Calculated properties

Compound; System; Functional; Remark; Result
COOH adsorbate on Ru(0001) with a preadsorbed chd density of 1.9 nm⁻²; 1.59 nm² cell, chd: 1,3-cyclohexadiene; r2SCAN+rVV10//rev-vdW-DF2; the same calculation in rev-vdW-DF2 missed its lab check on clean surfaces; ΔEf (vs. H2O(g), CH4(g), H2(g)) 1.11 eV
one additional F atom incorporated in an amorphous TiN matrix; in one cell, at the highest saddle of the easiest endless path, with nearby atoms Ti 2.03, Ti 2.03, Ti 2.09, N 2.23 Å away, without zero-point energy; RPBE on rescaled r2SCAN geometries; "not checked against measurements; the glass itself settled at a site, which makes this unsure; a most stable site has a host atom moved to another place, and a lower one may have been missed; for H in metallic glasses such barriers are mostly above the measured ones; a learned potential made the glass"; diffusion activation energy ED 3.11 eV
Ta on Hf's site beside a vacancy of S in free-standing monolayer 1T-HfS2; -; r2SCAN+rVV10; "depends on the cell's size; a lower bound, as the guest's own compounds aren't counted; not checked against measurements"; "E_form of the neutral defect, Hf-rich, Ta reference: bcc bulk 3.43 eV; E_form of the neutral defect, S-rich, Ta reference: bcc bulk 0.83 eV"
bare monoclinic HfO2(001); "F atom (bonded to W, and to 2 Hf of the surface; one of 2 alike) of intact adsorbed WF6, coverage 0.95 per nm²"; HSE06 ΔSCF on r2SCAN+rVV10 geometries; "not checked against measurements; the surface is metastable, as it has a lower form; at best metastable, as a reacted form is lower; a bond of the surface opens"; F 1s core-electron binding energy shift (ΔCEBE) relative to F bound to W in an isolated WF6 molecule -1.48 eV
Re atom dissolved interstitially in amorphous Ru72B28; starting positions at the largest voids, after relaxation, mean over sites; PBEsol on r2SCAN geometries; "the same calculation in r2SCAN missed its lab check; a learned potential made the glass; single hops understate the barrier to diffusion"; smallest single-jump activation barrier 1.89 eV
non-crystalline Al2O3 layer over a non-crystalline InGaZnO4 underlayer; "O atom (bonded to 2 Al at 1.75 to 1.76 Å and 1 Ga at 1.94 Å; 3.9 Å from the defect's centre; 1.2 Å into the amorphous Al2O3 from the interface) at an O vacancy with 2 N in place of 2 O beside it (charge +2; 0.8 Å into the amorphous InGaZnO4 from the interface) in a stack"; HSE06 ΔSCF; "atoms' shifts narrowly missed their lab check; one small model of the interface; includes a wider rearrangement of the stack"; O 1s XPS peak shift toward higher binding energy from the average position inside the amorphous Al2O3 before the defect is introduced 0.45 eV
monolayer PbSnSe2 in the SnS structure, Sn and Se on top, Pb and Se at the bottom; diagonal polar variant, own equilibrium lattice constants; GGA-PBEsol; not checked against measurements; relative energy (polar phase set to zero) 0.06 meV per 4-atom cell
In-Ga-Zn oxide (amorphous, 10:1:1 metal atomic ratio); O atom (bonded to 2 In, 1 Ga and 1 Zn at 1.91 to 2.32 Å), quenched sample no. 7, free of defects; r2SCAN with semicore states; "such values missed their lab check; a learned potential made the glass"; ¹⁷O quadrupolar coupling constant C_Q -2.46 MHz